Li3MnO4 (lithium hypomanganate) [#31] was studied in r2SCAN+U, where its mean on site force constant (Li) equals 74 N/m, its mean on site force constant (Mn) equals 686 N/m and its mean on site force constant (O) equals 236 N/m.
Within r2SCAN+U, MnV4O12 [#5] is found to have a mean on site force constant (Mn) of 393 N/m, a mean on site force constant (V) of 719 N/m and a mean on site force constant (O) of 257 N/m.
Within r2SCAN, Ba2NiN2 [#139] is found to have a mean on site force constant (Ba) of 76 N/m, a mean on site force constant (Ni) of 267 N/m and a mean on site force constant (N) of 155 N/m.
LiNiO2 (lithium nickel dioxide) [#12] was studied in r2SCAN+U, where its mean on site force constant (Li) equals 49 N/m, its mean on site force constant (Ni) equals 406 N/m and its mean on site force constant (O) equals 200 N/m.
Within r2SCAN, BaPtAsO6 [#149] is found to have a mean on site force constant (Ba) of 77 N/m, a mean on site force constant (Pt) of 684 N/m, a mean on site force constant (As) of 423 N/m and a mean on site force constant (O) of 225 N/m.
Within r2SCAN, scheelite-type barium tungsten oxide is found to have a mean on site force constant (Ba) of 97 N/m, a mean on site force constant (W) of 1042 N/m and a mean on site force constant (O) of 260 N/m.
Within r2SCAN, Cm6HfO12 [#148] is found to have a mean on site force constant (Cm) of 217 N/m, a mean on site force constant (Hf) of 288 N/m and a mean on site force constant (O) of 129 N/m.
CuNi9O10 [#2] was studied in r2SCAN+U, where its mean on site force constant (Cu) equals 178 N/m, its mean on site force constant (Ni) equals 203 N/m and its mean on site force constant (O) equals 167 N/m.
heazlewoodite-type nickel subselenide was studied in r2SCAN, where its mean on site force constant (Ni) equals 137 N/m and its mean on site force constant (Se) equals 170 N/m.
Within r2SCAN+rVV10, ZnSnAs2 (zinc tin diarsenide) [#115] is found to have a mean on site force constant (Zn) of 106 N/m, a mean on site force constant (Sn) of 169 N/m and a mean on site force constant (As) of 157 N/m.
hexagonal tantalum diboride was studied in r2SCAN, where its mean on site force constant (Ta) equals 230 N/m and its mean on site force constant (B) equals 255 N/m.
LuNbO4 (lutetium orthoniobate) [#12] was studied in r2SCAN, where its mean on site force constant (Lu) equals 279 N/m, its mean on site force constant (Nb) equals 529 N/m and its mean on site force constant (O) equals 218 N/m.